Simulation summary

Experimentally, Fe3PtN (Pm-3m) has a saturation moment per atom of 1.58 μB (fcc). With PBEsol+SOC, we obtain for Fe₃PtN (space group Pm3̄m) a total magnetic moment per atom of 1.61 μB per atom.
Calculations on the (112̄0) surface of KMnVF₆ (space group P312) (film 8.2 angstroms in thickness) with r²SCAN yield a total magnetic moment per atom of 0.78 μB per atom.
With MGGAC, we obtain for the (100) surface of YFe2BSi (space group I4mm) (7.4 Å film) a total magnetic moment per atom of 0.82 μB per atom.
Calculations on the (010) surface of Ca₂MnO₄ (space group Pbam) (film 9.2 angstroms in thickness) with PBEsol+U yield a total magnetic moment per atom of 0.43 μB per atom.
With HSE06, we obtain for MnFeAl (space group P4/nmm) a total magnetic moment per atom of 1.93 μB per atom.
Calculations on Heusler GdAu₂In with PBEsol yield a total magnetic moment per atom of 1.77 μB per atom.
With BEEF-vdW, we obtain for a (010) surface slab of IrCo (~8 Å thick ({0001} of the parent hexagonal lattice)) a total magnetic moment per atom of 0.82 μB per atom.
Calculations on the (11-20) surface of IrRhCoCu (space group P3m1) (4.0 Å film) with optB88-vdW yield a total magnetic moment per atom of 0.59 μB per atom.
Calculations on the (110) surface of MnCo₄Al₅ (space group P4/mmm) (film 8.0 angstroms in thickness) with PBEsol yield a total magnetic moment per atom of 0.25 μB per atom.
With r²SCAN, we obtain for the (11-20) surface of LiCrSe2 (space group R-3m) (11.0 Å film) a total magnetic moment per atom of 0.75 μB per atom.
Calculations on the (110) surface of EuHg (space group Pm-3m) (8.1 Å film) with HSE06 yield a total magnetic moment per atom of 3.61 μB per atom.
With LDA+SOC, we obtain for a (0001) surface slab of Fe (thickness of about 8 Å, with substitution of the outermost Fe by In) a total magnetic moment per atom of 0.37 μB per atom.
With HSE06, we obtain for the (010) surface of FeBi₂HfO₆ (space group P2₁/c) (film 9.0 angstroms in thickness) a total magnetic moment per atom of 0.40 μB per atom.
With PBEsol, we obtain for CoNi₂Ir (space group P4/mmm) a total magnetic moment per atom of 0.95 μB per atom.
Calculations on Rh₂AgCu₃ (space group P4/mmm) with HSE06 yield a total magnetic moment per atom of 0.39 μB per atom.
With WC, we obtain for the (110) surface of RuFeRhGa (space group F4̄3m) (film 6.3 angstroms in thickness) a total magnetic moment per atom of 0.94 μB per atom.